Calculated properties

Co3Fe2Mn2 (Imm2), (100) surface, slab thickness = 3.6 Å
functional: r²SCAN
density of states within about 0.2 eV of the Fermi level: 0.742 states/eV per atom
spin polarisation near the Fermi level: -53.83 %
largest spin moment on one atom: 3.841 μB

La2Sb (P4/nmm)
functional: BLYP
density of states within about 0.2 eV of the Fermi level: 1.252 states/eV per atom

CuIr8 (I4/mmm), (100) surface, slab thickness = 16.2 Å
functional: r²SCAN
density of states within about 0.2 eV of the Fermi level: 1.211 states/eV per atom

WMo2Ge4Si2 (Fmm2)
functional: N12
density of states within about 0.2 eV of the Fermi level: 0.157 states/eV per atom

VTi (P4/nmm)
functional: HSE
density of states within about 0.2 eV of the Fermi level: 1.088 states/eV per atom
mean Fermi velocity: 3.478 10⁵ m/s

Pd2LaMgGe2, (10-10) slab, thickness ≈ 8 Å, indices referred to the ordered cell, Pt substituted for the outermost Pd
functional: r²SCAN
density of states within about 0.2 eV of the Fermi level: 0.400 states/eV per atom

InAlPSb (P21/m)
functional: TASK
density of states within about 0.2 eV of the Fermi level: 0.253 states/eV per atom

Ga2CuSc2 (C2/m), (010) surface, slab thickness = 6.2 Å
functional: r²SCAN
density of states within about 0.2 eV of the Fermi level: 1.029 states/eV per atom

WAs2 (Cmc21), (010) surface, slab thickness = 11.7 Å
functional: HSE
density of states within about 0.2 eV of the Fermi level: 0.235 states/eV per atom

K2NbCl6 (P-3m1), (10-10) surface, 11.9 Å film
functional: LDA
density of states within about 0.2 eV of the Fermi level: 1.163 states/eV per atom

InZn2La4 (R-3m), (0001) surface, slab thickness = 8.4 Å
functional: HSE03
density of states within about 0.2 eV of the Fermi level: 1.318 states/eV per atom

MnCoO4 (Imma), (110) surface, 4.0 Å film
functional: GGA-PBEsol
density of states within about 0.2 eV of the Fermi level: 0.401 states/eV per atom
spin polarisation near the Fermi level: 89.71 %
largest spin moment on one atom: 1.626 μB